Calculated properties

HSE06 ΔSCF on r2SCAN+rVV10 geometries run on pristine monoclinic ZrO2(-111), Cl atom (bonded to Al, and to Zr of the surface; one of 2 alike) of intact adsorbed AlCl3, coverage 0.75 × 10¹⁴ cm⁻² (remark: not checked against measurements; at best metastable, as a reacted form is lower) finished: ΔBE(Cl 2p3/2) vs. Cl bonded to Al in AlCl3(g) = -2.06 eV
r2SCAN+rVV10//rev-vdW-DF2 run on the reaction (CH3)2NNH2* → N(CH3)2* + NH2* on Ru(0001) precovered with 5.9 Cl per nm², 1.02 nm² cell (remark: the same calculation in rev-vdW-DF2 missed its lab check on clean surfaces' barriers) finished: energy barrier for the surface reaction from the adsorbed initial state = 0.67 eV, transition-state energy relative to that on the clean surface, both referenced to the gas phase = 0.67 eV
RPBE//r2SCAN+rVV10 run on m-HfO2(-111) fluorinated to 18.3 F per nm², reaction Hf(NMe3)2* + 4 F* → Hf vacancy + HfF4(NMe3)2(g) at a top Hf atom (originally bonded to 6 F; already out on the surface, 6.3 Å from its lattice site), on a reconstructed surface, cell area 1.31 nm² (remark: not checked against measurements; includes a rearrangement of the surface; the surface has many rebuilt forms, and lower ones may exist; the surface is metastable, as it has a lower form) finished: E_des of the etch product = 0.34 eV
rev-vdW-DF2 run on solid Cu(C8H23Si3)(C11H20N2) (C8H23Si3 has SMILES CC[Si-]([Si](C)(C)C)[Si](C)(C)C, C11H20N2 has SMILES CC(C)(C)n1[c-][n+](C(C)(C)C)cc1), P-1 phase, molecular solid, 2 formula units in each primitive cell (remark: this method missed its lab check on differences between like compounds; probably too high, as the crystal has no thermal expansion or disorder) finished: S_gas − S_solid at 298 K and 1 bar = 274 J/(mol K)
HSE06 run on a-HfO2/a-In2O3 interface with a nearby oxygen vacancy, at a depth of 2.0 Å in amorphous HfO2 from interface 1, with 3 Hf and 1 In nearest neighbors (remark: one site in one model; shallow levels aren't counted; a lower state of another sort isn't counted; a lower structure may be missing) finished: stable defect charge from VBM to CBM of amorphous In2O3 = 2 e
rev-vdW-DF2 run on otherwise H-covered Si(110), band of the antisymmetric B-H stretch of BH2 bonded to Ge (one mode per cell) at the reacting site after the step BH3(g) → BH2* + H* (at two bonded surface atoms (bare Ge and bare Ge)), 1.3 nm² cell (remark: not checked against measurements; the product may have lower forms) finished: IR intensity per cell with the field normal to the surface = 1.9 km/mol
HSE06 on r2SCAN geometries run on amorphous indium zinc oxide with an atomic In:Zn ratio of 1:2, Zn atom (bonded to 4 O; 2.37 Å from the defect) at interstitial H (charge -1; as a hydroxyl; nearest metals Zn at 2.4 Å, In at 2.5 Å, Zn at 2.6 Å, In at 2.7 Å and Zn at 2.7 Å) (remark: such values missed their lab check; a learned potential made the glass; it may ionize in a larger cell; metals trap two of the electrons, and in HSE06 such forms are almost never as stable as charge +1) finished: nuclear quadrupole coupling constant C_Q of ⁶⁷Zn = -12.4 MHz
r²SCAN run on Ta at the Σ9 symmetric tilt boundary with GB plane (114) and tilt axis [1-10] in bcc W, one impurity atom per 0.85 nm² (remark: only its sign was checked against measurements) finished: Rice-Wang strengthening energy per solute atom (positive = strengthening, negative = embrittling), solute in its most stable site on either fracture surface = 0.42 eV, solute-induced change in work of separation, with the solute at its most stable site on either fracture surface = 0.08 J/m^2
r2SCAN + one-dimensional multiphonon theory with HSE06 coupling run on AlN, nearest-neighbor S(N)–V(Al) pair, spin state with total moment 3 μB for defect charge +1 and 2 μB for defect charge 0 (remark: the spin is unsure; from an extrapolated curve; such values missed their lab check badly, and real capture can be far faster) finished: hole capture cross-section σ_p at 300 K via direct multiphonon emission, defect charge q = 0 before capture = 8.4e-16 cm²
CCSD(T)//ωB97X-D3(BJ) run on ligand redistribution SiH3N(CH3)2(g) + SiCl(CH3)3(g) → SiH2ClN(CH3)2(g) + SiH(CH3)3(g) (remark: not checked against measurements) finished: ΔH_rxn at 298 K = -0.2 kJ mol⁻¹
r²SCAN run on additional F atom in a-Ti35Al15N50, single cell, highest barrier point of the minimum-energy percolating path, neighbor list Al 1.82, Ti 2.06, 2.26, 2.30, 2.49, 2.60 Å, no zero-point correction (remark: not checked against measurements; a most stable site has a host atom moved to another place, and a lower one may have been missed; for H in metallic glasses such barriers are mostly above the measured ones; a learned potential made the glass) finished: activation energy for diffusion = 3.67 eV
r2SCAN+rVV10 run on originally bare a-Al2O3 slab with 9.9 S atoms/nm² substituted on O sites, A = 1.11 nm² per surface cell (remark: a rebuilt layer, which a real surface needn't reach; from a provisional projection; one patch of a glass that a learned potential made; the slab may be too thin) finished: average S-Al ICOHP for added S bonded to 3 Al (at least one of them more than 0.6 Å above the S) = -4.75 eV, ICOBI_avg(S–Al) for introduced S bound to 3 Al (the highest of them more than 0.6 Å above that S) = 0.63
r2SCAN+rVV10//rev-vdW-DF2 run on Al(C2H5)2Cp adsorbed on Al/Ru-terminated RuAl(110) (remark: the same calculation in rev-vdW-DF2 missed its lab check; an adsorbate's ring lies on the surface, and has nearly left its metal; the slab's lower magnetic state isn't used) finished: formation energy (against Al(C2H5)2Cp(g)) = -3.60 eV, formation energy with Al(s), CH4(g) and H2(g) as reference states = 6.07 eV
LAK ΔSCF on r2SCAN geometries run on amorphous indium zinc oxide with an atomic In:Zn ratio of 1:3, undefected host, quenched structure no. 5 (remark: such values missed their lab check; a learned potential made the glass) finished: Δ(ΔBE) vs. crystalline In2O3 (mean O 1s BE minus mean In 3d BE) = 0.04 eV, Δ(ΔBE) vs. crystalline ZnO (mean O 1s BE minus mean Zn 2p BE) = -0.45 eV
r2SCAN+rVV10 run on iridium (111) surface, bare before adsorption, with 3.9 × 10¹⁴ O atoms/cm² adsorbed, reaction 1/2 O2(g) → O(surface), A = 0.76 nm² per surface cell (remark: this method missed its lab check) finished: average reaction energy from zero to this coverage = -1.93 eV, average reaction energy from 1.3 per nm² to this coverage = -1.89 eV
r2SCAN+rVV10 run on La,Mo-codoped polar orthorhombic ZrO2 (Pca2₁) with 12.5% La and 6.25% Mo on the cation sites, stress-free, one Zr26La4Mo2O64 SQS, homogeneous ferroelectric reversal along the tetragonal-mediated path (remark: not checked against measurements; the path passes a structure below both polar states; probably an upper bound; the tetragonal structure is distorted) finished: energy barrier for polarization reversal = 6.9 meV per formula unit
r2SCAN on r2SCAN+rVV10 geometries run on bare InAs(110), S atom (in SH; bonded to H, and to In of the surface) of the adsorbed product of the step H2S → SH* + H* (H2S dissociates at a bond to H), coverage 0.64 per nm² (remark: the product may have lower forms) finished: ground-state Bader charge of S = -0.47 e, Bader charge on core-ionised S, counting the hole's positive charge = -0.27 e, extra electrons in the adsorbate's Bader volumes with the core hole relative to the ground state (overestimate of charge transfer) = 0.44
HSE06 + transition-state theory with a kT/h prefactor run on an O vacancy near the interface of GeO2 on Ge(001), 1.9 Å into the amorphous GeO2 from interface 1, total charge 0, reaction: Ge-Ge + HF → Ge-F + H-Ge (remark: one path at one site in one model; the products have a lower arrangement; not checked against measurements) finished: log10 k_−1 (k_−1 in s⁻¹, reverse step, ZPE-corrected) at 125 °C = -3.3, log10 k_−1 (k_−1 in s⁻¹, reverse step, ZPE-corrected) at 400 °C = 3.6
PBE0-D3(BJ)/SMD//B3LYP-D4 run on aqueous cleavage of the Ge-Ge bond of GeH-Ge at a corner of a ten-atom germanium cage capped with H, as on a (111) face (a cluster model of germanium), by OH⁻, 1 M etchant, +3 explicit H2O, direct reaction, no adduct formed (remark: this method missed its lab check) finished: free energy of the pre-reaction complex with respect to the isolated reactants at 25 °C = 24.5 kJ mol⁻¹, intermediate free energy referenced to the free reactants (bond broken, entering group bonded to the centre, 25 °C) = 91.1 kJ mol⁻¹, relative Gibbs energy of TS2 (hydrogen transfer, 25 °C, separated reactants as zero) = 123.4 kJ mol⁻¹, relative free energy of the product complex (PC) at 25 °C, with the sum of the isolated reactants set to zero = 61.1 kJ mol⁻¹
PBEsol on r2SCAN geometries run on hexagonal TaN in P-62m, hexagonal, Mg(Ta), lowest-energy inequivalent site, rich limits bounded by the elemental phases or spontaneous vacancy formation, competing compounds not considered (remark: not checked against measurements; may not be converged with the cell's size) finished: solution energy of Mg under Ta-rich conditions, relative to bulk Mg = 0.67 eV, solution energy of Mg under N-rich conditions, relative to bulk Mg = -2.02 eV
PBE0-D3(BJ)/SMD//B3LYP-D4 run on the aqueous reaction HF + Si(OH)3(OSc(OH)2(H2O)) → Si(OH)4 + ScF(OH)2(H2O), undissociated molecules at 1 mol/L in pure water, no explicit solvent (remark: checked against only a few measurements; the continuum hydrates HF too weakly) finished: reaction Gibbs energy Δ_rG at 25 °C = -45.4 kJ mol⁻¹
PBE0-D3(BJ)//ωB97X-D3(BJ) run on gas-phase dissociative electron attachment e⁻ + WCl5(OtBu) → WCl4(OtBu)⁻ + Cl (remark: not checked against measurements) finished: thermochemical reaction threshold ΔE(0 K) = -0.21 eV
DD-PBE0 on r2SCAN geometries run on an extra Ir atom in organosilicate glass (SiCOH) with one methyl group to each Si, mean over cells' lowest sites (remark: not checked against measurements; the glass is a bond-switching model) finished: trap level E_t − E_v (+1/0) = 4.55 eV, trap level E_t − E_v (0/-1) = 5.97 eV
LC-ωPBE-D3(BJ)/SMD//B3LYP-D4 run on the aqueous cleavage of the Si-Si bond of SiF3-SiH2F (a cluster model of silicon) by HF, 3 further explicit waters, etchant at 1 mol/L, associative path (remark: this method missed its lab check) finished: free energy of the pre-reaction complex with respect to the isolated reactants at 25 °C = 10.8 kJ mol⁻¹, Gibbs energy of the first transition state relative to the separated reactants (Si-F forms, Si-O forms and H transfer, 25 °C) = 34.9 kJ/mol, Gibbs free energy change for forming the intermediate adduct from the separated reactants at 25 °C = 21.4 kJ mol⁻¹, ΔG(TS2) vs. separated reactants (Si-Si breaks, H transfer, 25 °C) = 105.4 kJ mol⁻¹, relative free energy of the product complex (PC) at 25 °C, with the sum of the isolated reactants set to zero = -113.3 kJ mol⁻¹
optB88-vdW//rev-vdW-DF2 run on Mo((CH3)3CN)2(N(CH3)2)2* → Mo((CH3)3CN)2(CH3NCH2)(N(CH3)2)* + H* on Mo(110) with 9.1 CO/nm² preadsorbed, lateral cell area: 1.75 nm² (remark: the same calculation in rev-vdW-DF2 missed its lab check on clean surfaces' barriers) finished: energy barrier for the surface reaction from the adsorbed initial state = 0.40 eV
TASK run on Ga-on-Al substitutional defect near the amorphous Al2O3/amorphous InGa3Zn2O8 heterointerface, within a-Al2O3, 2.0 Å beyond interface 2, first shell of 4 O (remark: one site in one model; shallow levels aren't counted) finished: stable defect charge from VBM to CBM of amorphous InGa3Zn2O8 = 0.00 e
HSE06 ΔSCF run on HfO2 on InGaZnO4 (both amorphous), O atom (bonded to 3 Hf at 2.06 to 2.56 Å and 1 Zn at 2.13 Å; 2.2 Å from the defect's centre; 1.6 Å into the amorphous HfO2 from the interface) at an O vacancy (charge +2; 3.3 Å into the amorphous HfO2 from the interface) in a stack (remark: atoms' shifts narrowly missed their lab check; one small model of the interface) finished: E_B − ⟨E_B⟩ for O 1s (average taken inside the amorphous HfO2 without the defect) = 0.56 eV
ωB97M-V/C-PCM//B3LYP-D4 run on cleavage of the Zn–O bond in the Zn(OH)(H2O)2–OSn(OH)3 cluster (a model of In, Ga, Zn or Sn oxide, e.g. IGZO or ITO) by aqueous HF2⁻, 3 added explicit waters, c(etchant) = 1 mol/L, via initial addition of the new group to the metal (remark: this method missed its lab check; includes the metal's uptake of water; the metal may hold too few waters; forms with a further bridge, which can be much lower, were left out) finished: free energy of the pre-reaction complex with respect to the isolated reactants at 25 °C = -119.8 kJ mol⁻¹
ωB97M-V/SMD//B3LYP-D4 with no outer waters run on aqueous conversion of [VO2(C2H5NO2)2(H2O)]⁺ (trigonal bipyramidal, singlet, ligand bound by 2 carboxyl O, protonated at amine N ×2) to [VO2(C2H5NO2)2]⁺ (tetrahedral, singlet, ligand bound by 2 carboxyl O, protonated at amine N ×2), balanced by liquid water; ligand, in any protonation state: glycinate (remark: not checked against measurements) finished: change in standard Gibbs free energy at 25 °C = -4.4 kJ mol⁻¹
r2SCAN molecular dynamics run on monolayer of MoS2, then modified (S replaced by 2 O: 5.7 per nm²), recoil ejection of SO3 from the surface, kick along the outward normal to the group SO3 as a whole with ligands that it shared with its neighbours, which has 1 S-O and 1 O-Mo bonds to the surface and whose S lies 0.71 Å below the highest atom, 1.40 nm² cell at 0 K (remark: not checked against measurements) finished: estimated residual outward kinetic energy of SO3 after escape, for a recoil energy of 2.923 eV = 0.89 eV, estimated residual outward kinetic energy of SO3 after escape, for a recoil energy of 4.871 eV = 2.71 eV
rev-vdW-DF2 run on bare Ni(111), ordered monolayer of the thiol C11H24S (R-SH → RS* + ½ H2, R = undecyl), 5.5 molecules per nm², 2 per cell finished: gauche defect count of the molecular tails = 0 per cell, average number of bonds formed with the substrate = 3 per molecule, average S–Ni bond length (molecule–surface) = 2.27 Å
HSE06 run on O vacancy with added NH near the interface of SiO2 on Si0.75Ge0.25(001) strained to Si, within Si0.75Ge0.25, 0.3 Å from interface no. 1 (remark: one site in one model; not checked against measurements) finished: BE relative to a free NH radical (positive = bound), charge state 0 initial and final = 6.05 eV, NH dissociation energy to the free NH radical, Fermi level at the valence-band edge of Si0.75Ge0.25 = 6.05 eV, binding energy (positive if bound) relative to a free NH radical, Fermi level at mid-gap of Si0.75Ge0.25 = 6.05 eV, E_b(NH) relative to the isolated NH radical, E_b > 0 if bound, E_F = E_C of Si0.75Ge0.25 = 6.05 eV